DFT results

1. monoclinic hafnium oxide (P2$_1$/c, monoclinic), Si–H complex (Si$_\text{Hf}$–H$_\text{i}$), μ$_{tot}$(q = 0) = 1 μB, μ$_{tot}$(q = -1) = 0 μB: HISS (remark: one charge is never the lowest (negative U); such values missed their lab check) energy released on relaxing charge state 0 from the equilibrium geometry of charge state -1 to its own 2.55 eV, energy released on relaxing charge state -1 from the equilibrium geometry of charge state 0 to its own 3.05 eV
2. wurtzite gallium nitride (P6$_3$mc, hexagonal), Li–Sc complex (Li$_\text{Ga}$–Sc$_\text{Ga}$), μ$_{tot}$(q = -1) = 1 μB, μ$_{tot}$(q = -2) = 0 μB: HISS (remark: such values missed their lab check) energy released on relaxing charge state -1 from the equilibrium geometry of charge state -2 to its own 0.81 eV, Huang–Rhys factor in charge state -1, starting from the geometry of charge state -2 19, effective mode energy in charge state -1, one-dimensional -1/-2 configuration coordinate 39 meV, energy released on relaxing charge state -2 from the equilibrium geometry of charge state -1 to its own 0.90 eV, Huang–Rhys factor in charge state -2, starting from the geometry of charge state -1 19, effective mode energy in charge state -2, one-dimensional -1/-2 configuration coordinate 44 meV
3. HfZrO4 (Pc), Sb on Hf's site, net spin 1 μB at charge 0 and 0 μB at charge -1: DD-r2SCAN (remark: one charge is never the lowest (negative U); such values missed their lab check) energy released on relaxing charge state 0 from the equilibrium geometry of charge state -1 to its own 1.20 eV, Huang–Rhys factor in charge state 0, starting from the geometry of charge state -1 26, effective mode energy in charge state 0, one-dimensional 0/-1 configuration coordinate 41 meV, energy released on relaxing charge state -1 from the equilibrium geometry of charge state 0 to its own 1.26 eV, Huang–Rhys factor in charge state -1, starting from the geometry of charge state 0 29, effective mode energy in charge state -1, one-dimensional 0/-1 configuration coordinate 38 meV
4. zinc-blende ZnSe (F-43m), As on Se's site, net spin 0 μB at charge +1 and 1 μB at charge 0: r²SCAN (remark: one charge would lose its carrier to a band; such values missed their lab check) energy released on relaxing charge state 0 from the equilibrium geometry of charge state +1 to its own 2.36 eV
5. hexagonal lanthanum oxide (P-3m1, trigonal), La-site vanadium, μ$_{tot}$(q = 0) = 2 μB, μ$_{tot}$(q = -1) = 3 μB: r²SCAN (remark: such values missed their lab check) energy released on relaxing charge state 0 from the equilibrium geometry of charge state -1 to its own 2.07 eV
6. wurtzite ZnO (P63mc), P on O's site, net spin 1 μB at charge 0 and 0 μB at charge -1: r²SCAN (remark: such values missed their lab check) energy released on relaxing charge state 0 from the equilibrium geometry of charge state -1 to its own 0.50 eV, Huang–Rhys factor in charge state 0, starting from the geometry of charge state -1 17, effective mode energy in charge state 0, one-dimensional 0/-1 configuration coordinate 21 meV, energy released on relaxing charge state -1 from the equilibrium geometry of charge state 0 to its own 0.52 eV, Huang–Rhys factor in charge state -1, starting from the geometry of charge state 0 17, effective mode energy in charge state -1, one-dimensional 0/-1 configuration coordinate 22 meV
7. zinc-blende Si$_{0.5}$Ge$_{0.5}$, Si-site Ir, ordered-alloy cell, N↑ − N↓ equivalent to 0 μB with defect charge +1 and 1 μB with defect charge 0: HISS (remark: such values missed their lab check) energy released on relaxing charge state +1 from the equilibrium geometry of charge state 0 to its own 0.14 eV, Huang–Rhys factor in charge state +1, starting from the geometry of charge state 0 9.8, effective mode energy in charge state +1, one-dimensional +1/0 configuration coordinate 14 meV, energy released on relaxing charge state 0 from the equilibrium geometry of charge state +1 to its own 0.14 eV, Huang–Rhys factor in charge state 0, starting from the geometry of charge state +1 9.9, effective mode energy in charge state 0, one-dimensional +1/0 configuration coordinate 14 meV
8. zinc-blende GaAs (F-43m), Ir on Ga's site, net spin 0 μB at charge +2 and 1 μB at charge +1: HISS (remark: such values missed their lab check) energy released on relaxing charge state +2 from the equilibrium geometry of charge state +1 to its own 0.17 eV, Huang–Rhys factor in charge state +2, starting from the geometry of charge state +1 11, effective mode energy in charge state +2, one-dimensional +2/+1 configuration coordinate 14 meV, energy released on relaxing charge state +1 from the equilibrium geometry of charge state +2 to its own 0.18 eV, Huang–Rhys factor in charge state +1, starting from the geometry of charge state +2 12, effective mode energy in charge state +1, one-dimensional +2/+1 configuration coordinate 15 meV
9. monoclinic zirconia, Zr-site Ti, μ$_{tot}$(q = 0) = 0 μB, μ$_{tot}$(q = -1) = 1 μB: HSE06 (remark: such values missed their lab check) energy released on relaxing charge state 0 from the equilibrium geometry of charge state -1 to its own 1.01 eV, Huang–Rhys factor in charge state 0, starting from the geometry of charge state -1 17, effective mode energy in charge state 0, one-dimensional 0/-1 configuration coordinate 54 meV, energy released on relaxing charge state -1 from the equilibrium geometry of charge state 0 to its own 1.06 eV, Huang–Rhys factor in charge state -1, starting from the geometry of charge state 0 19, effective mode energy in charge state -1, one-dimensional 0/-1 configuration coordinate 51 meV
10. tetragonal strontium titanate (I4/mcm, tetragonal), Ti-site W, μ$_{tot}$(q = +2) = 0 μB, μ$_{tot}$(q = +1) = 1 μB: HISS (remark: depends on the cell's size; may include a distortion of the host itself; from an extrapolated curve; such values missed their lab check) energy released on relaxing charge state +1 from the equilibrium geometry of charge state +2 to its own 0.89 eV, Huang–Rhys factor in charge state +1, starting from the geometry of charge state +2 14
11. β-silicon nitride, O–H complex (O$_\text{N}$–H$_\text{i}$), at the N site with 3 Si neighbors (average distance 1.73 Å), spin moment 0 μB in the +2 charge state and 1 μB in the +1 charge state: HSE06 (remark: one charge is never the lowest (negative U); the pair isn't bound at some charges; from an extrapolated curve; such values missed their lab check) energy released on relaxing charge state +1 from the equilibrium geometry of charge state +2 to its own 1.92 eV, Huang–Rhys factor in charge state +1, starting from the geometry of charge state +2 44
12. IGZO (InGaZnO$_4$) (P2/m, monoclinic), O–O complex (O$_\text{i}$–O$_\text{i}$), cation-ordered structure, total magnetic moment 0 μB for q = 0 and 1 μB for q = -1, metastable configuration at q = 0: r²SCAN (remark: a lower electronic state was found; it has rearranged away from the named sites; one charge is never the lowest (negative U); the pair isn't bound at some charges; such values missed their lab check) energy released on relaxing charge state 0 from the equilibrium geometry of charge state -1 to its own 1.19 eV
13. alpha-quartz silica (P3$_2$21, trigonal), F–S complex (F$_\text{O}$–S$_\text{O}$), spin-polarized, total moment 1 μB at charge state 0 and 0 μB at charge state -1, not the lowest-energy structure but a metastable one at charge state -1: DD-r2SCAN (remark: one charge is never the lowest (negative U); such values missed their lab check) energy released on relaxing charge state 0 from the equilibrium geometry of charge state -1 to its own 2.78 eV, Huang–Rhys factor in charge state 0, starting from the geometry of charge state -1 120, effective mode energy in charge state 0, one-dimensional 0/-1 configuration coordinate 21 meV, energy released on relaxing charge state -1 from the equilibrium geometry of charge state 0 to its own 1.70 eV, Huang–Rhys factor in charge state -1, starting from the geometry of charge state 0 58, effective mode energy in charge state -1, one-dimensional 0/-1 configuration coordinate 25 meV
14. zinc-blende boron nitride, N-site vacancy, μ$_{tot}$(q = +1) = 0 μB, μ$_{tot}$(q = 0) = 1 μB: r²SCAN (remark: such values missed their lab check) energy released on relaxing charge state +1 from the equilibrium geometry of charge state 0 to its own 1.02 eV, Huang–Rhys factor in charge state +1, starting from the geometry of charge state 0 12, effective mode energy in charge state +1, one-dimensional +1/0 configuration coordinate 80 meV, energy released on relaxing charge state 0 from the equilibrium geometry of charge state +1 to its own 0.70 eV, Huang–Rhys factor in charge state 0, starting from the geometry of charge state +1 9.0, effective mode energy in charge state 0, one-dimensional +1/0 configuration coordinate 68 meV
15. rutile tin dioxide, O-site N, spin-polarized, total moment 1 μB at charge state +4 and 2 μB at charge state +3, not the lowest-energy structure but a metastable one at charge state +3: DD-r2SCAN (remark: it has rearranged away from the named sites; the same atoms are lower as another defect; one charge is never the lowest (negative U); from an extrapolated curve; such values missed their lab check) energy released on relaxing charge state +3 from the equilibrium geometry of charge state +4 to its own 0.78 eV, Huang–Rhys factor in charge state +3, starting from the geometry of charge state +4 26
16. diamond cubic silicon (Fd-3m, cubic), Al–B complex (Al$_\text{Si}$–B$_\text{Si}$), μ$_{tot}$(q = 0) = 0 μB, μ$_{tot}$(q = -1) = 1 μB: HSE06 (remark: such values missed their lab check) energy released on relaxing charge state 0 from the equilibrium geometry of charge state -1 to its own 0.04 eV, Huang–Rhys factor in charge state 0, starting from the geometry of charge state -1 1.7, effective mode energy in charge state 0, one-dimensional 0/-1 configuration coordinate 26 meV, energy released on relaxing charge state -1 from the equilibrium geometry of charge state 0 to its own 0.11 eV, Huang–Rhys factor in charge state -1, starting from the geometry of charge state 0 2.8, effective mode energy in charge state -1, one-dimensional 0/-1 configuration coordinate 40 meV